First-principles data

Formula & System & Theory & Remark & Lower limit of log10 of the uptake rate on TiN(100) over that on Si3N4 (150 °C) & Lower limit of log10 of the uptake rate on TiN(100) over that on Si3N4 (250 °C) & Lower limit of log10 of the uptake rate on TiN(100) over that on Si3N4 (350 °C) & Upper limit of log10 of the uptake rate on TiN(100) over that on Si3N4 (150 °C) & Upper limit of log10 of the uptake rate on TiN(100) over that on Si3N4 (250 °C) & Upper limit of log10 of the uptake rate on TiN(100) over that on Si3N4 (350 °C) \\
\hline
bare (100)-oriented TiN relative to amorphous Si₃N₄ with surface group densities of 4.3 nm⁻² for NH₂ and 4.3 nm⁻² for NH & initial uptake of tricarbonyl(trimethylenemethane)ruthenium after the inhibitor pyridine (100 Pa; a layer with a one-molecule gap in each cell wherever it stays), p_precursor = 10 Pa & transition-state theory on r²SCAN+rVV10 (no better than guessing on published processes) & this method missed its lab check on sticking probabilities; first steps on ideal surfaces, not a film's selectivity; one patch of a glass that a learned potential made; the limits are for a further step that takes 1 s or no time; the slab has a lower form; this approach missed its lab check on selectivity; uptake on TiN(100) may be too low & -13.5 & -12.0 & -12.1 & -9.5 & -7.0 & -5.6 \\